crystal, functional, remark, elastic stiffness coefficient c12 [GPa], elastic stiffness coefficient c44 [GPa], maximum spin magnetic moment on a single atom [μB], Poisson's ratio (Hill), longitudinal sound speed in the polycrystalline material [km/s], shear sound speed (polycrystalline) [km/s], observed
L12 FePt3, DFT-PBEsol, not the ground state, 211.7, 115.6, 3.185, 0.338, 4.527, 2.237, ordered moment = 3.3 μB (for Fe)